DFT results

Within r2SCAN, the (111) surface of Cu4PdO5 (Cccm, no. 66) (remark: may be polar) is found to have a surface energy of 1.30 J/m2.

TaOI2Br (Cm, no. 8) (light: lamp, lifetime: 1, gap: HSE06, bands: semilocal) was studied in HSE06, with r²SCAN's spin-orbit correction, where its computed band gap in the cell equals 1.88 eV.

Fe2Ni2PdAs4 (P21/m, no. 11) was studied in r²SCAN+rVV10, where its largest atomic moment equals 2.68 μB, its magnetisation equals 0.00 T, its size of the spin polarisation at Fermi level equals 0.00 % and its lead of parallel spins over the best other order equals -78 meV per magnetic atom.

Co2Rh4Be3Al2 (I4mm, no. 107) was studied in r2SCAN, where its bulk modulus equals 207 GPa.

Within r2SCAN, (NO2)Zr6(SO4)5F15 (P1, no. 1) is found to have a density of 2.71 g/cm³, an energy above competing phases of 84 meV/atom and a cohesive energy of 5.20 eV/atom.

Mg3SnP2Se2 (Pmc21) was studied in r2SCAN, where its density equals 3.34 g/cm³, its energy above competing phases equals 8 meV/atom and its cohesive energy equals 3.46 eV/atom.

Hf4Nb2Mn7 (R-3m, no. 166) (double counting: fixed, bands: r2scan, kelvin: 600) was studied in r²SCAN+DMFT at 600 K with a fixed double counting, paramagnetic, where its paramagnet's gap by DMFT equals 0.0 eV, its paramagnet's largest lasting local moment along one axis by DMFT equals 1.00 μB and its largest instantaneous local moment along one axis by DMFT equals 2.31 μB.

Within r2SCAN, MgNi3Fe5Cr3O16 (R3m, no. 160) is found to have a volume of 10.2 Å³/atom.

Within r2SCAN, BaIrO5 (P-1, no. 2) is found to have a shear modulus of 28 GPa and a Young's modulus of 74 GPa.

Within r2SCAN, Cd4MnFe4Al6S20 (R-3m, no. 166) (remark: the magnetic order is undecided) is found to have a largest atomic moment of 3.88 μB, a magnetisation of 0.09 T and a lead of parallel spins over the best other order of -163 meV per magnetic atom.

Within r2SCAN, Nb8Si (Cmcm, no. 63) is found to have an energy of formation of -0.17 eV/atom.

Within r2SCAN, GeRuSiO6 (P21, no. 4) is found to have a density of 4.60 g/cm³, an energy above competing phases of 72 meV/atom, a cohesive energy of 5.48 eV/atom and a states at Fermi level of 0.07 per eV per atom.

Within mBJ, Mg6Bi3As (R-3, no. 148) is found to have a computed excess of the least direct gap over the band gap in mBJ of 0.00 eV.

Li2GeO3 (Cmc21) was studied in r²SCANh, where its energy of formation equals -2.14 eV/atom.

Ti3V2Fe10Sn2Ge2Sb (I4/mmm, no. 139) was studied in r2SCAN, where its bulk modulus equals 146 GPa.

Within r2SCAN, Ti3Ge (P42/n, no. 86) (spin polarisation off) is found to have a volume of 16.7 Å³/atom.